Computed values

[WC] Cs3H2F (space group I4/mmm), (1 1 0)-oriented surface, t_film = 6.1 Å: ionization potential (IP) = 2.78 eV
[r²SCAN+rVV10] ordered PdSe0.5S1.5 (space group P21), (1 0 0)-oriented surface, t_film = 5.8 Å: ionization potential (IP) = 5.53 eV
[DFT (LDA)] Na2CdTiO4 (sodium cadmium titanium oxide) (space group I-4), (1 0 0)-oriented surface, t_film = 10.2 Å: ionization potential (IP) = 6.22 eV
[HSE06+D3] ordered PtS1.5Se0.5 (space group Cm), 2D sheet, 1 layer thick (remark: doubtful): ionization potential (IP) = 6.93 eV
[r²SCAN+SOC] ZrNH (space group F-43m), (1 1 0)-oriented surface, t_film = 5.3 Å: ionization potential (IP) = 4.74 eV
[DFT-r2SCAN] RbKCaH4 (rubidium potassium calcium hydride) (space group I4mm), (1 0 0)-oriented surface, t_film = 6.6 Å: ionization potential (IP) = 4.07 eV
[HISS] Pd3Zn2O8 (palladium zinc oxide) (space group C2/m), (1 0 0)-oriented surface, t_film = 9.4 Å: ionization potential (IP) = 8.69 eV
[DFT-r2SCAN] ilmenite-type MgTiO3, (10-11)-oriented surface, t_film = 8.3 Å: ionization potential (IP) = 6.43 eV
[EV93] La3AuS6 (lanthanum gold sulfide) (space group P-1), (1 1 0)-oriented surface, t_film = 7.1 Å: ionization potential (IP) = 5.01 eV
[DFT (LDA)] ordered In0.25Al0.75P0.5Sb0.5 (space group P3m1), (11-20)-oriented surface, t_film = 8.3 Å: ionization potential (IP) = 5.28 eV
[SG4] FrLuS2 (francium lutetium sulfide), (11-20)-cut slab, thickness: approx. 8 Å, indexing: ordered cell, substitution: Rb for outermost Fr: ionization potential (IP) = 4.23 eV
[DFT-PBEsol] Sb2Se3, point defect Te_Se (site 1 of 2) in a sheet, 1 out of 18 (remark: doubtful: the result may have an error that comes from the set-up or the analysis): ionization potential (IP) = 4.95 eV
[DFT-PBEsol] ordered MgSe0.5Te0.5 (space group R-3m), (11-20)-oriented surface, t_film = 10.0 Å: ionization potential (IP) = 4.67 eV
[DFT-PBEsol] In2Al2NP3 (space group P3m1), (11-20)-oriented surface, t_film = 5.8 Å: ionization potential (IP) = 5.42 eV
[DFT-HSE06] Cs2LiFeCl6, (110) film, about 14 Å thick (remark: not the ground state): ionization potential (IP) = 7.64 eV
[DFT-HSE06] ScBiS3 (scandium bismuth sulfide) (space group P21/m), (1 0 0)-oriented surface, t_film = 12.2 Å: ionization potential (IP) = 7.27 eV
[DFT-r2SCAN] Ba2Se3 (barium selenide) (space group Cmc21), (0 1 0)-oriented surface, t_film = 17.6 Å: ionization potential (IP) = 4.36 eV
[DFT-PBEsol] LaPtAs (space group I41md), (110) surface, 5.9 Å film: ionization potential (IP) = 3.68 eV
[TASK] KRhSe2 (potassium rhodium selenide) (space group R-3m), (11-20)-oriented surface, t_film = 7.7 Å: ionization potential (IP) = 3.44 eV
[OFR2] ordered Mg0.2Zn0.8S0.8Te0.2 (space group R3m), (11-20)-oriented surface, t_film = 3.9 Å: ionization potential (IP) = 5.96 eV
[DFT-r2SCAN] Sr2CaBN3 (space group P4/mmm), (110) surface, 7.8 Å film: ionization potential (IP) = 2.79 eV
[HSE03] CaBi2O4 (calcium bismuth oxide) (space group C2/m), (0 0 1)-oriented surface, t_film = 12.2 Å: ionization potential (IP) = 6.15 eV
[HSEsol] ordered PtS0.5Se1.5, 2D sheet (remark: doubtful): ionization potential (IP) = 6.45 eV
[HISS] Na2PtSe2 (sodium platinum selenide) (space group Cmc21), (1 0 0)-oriented surface, t_film = 7.4 Å: ionization potential (IP) = 5.04 eV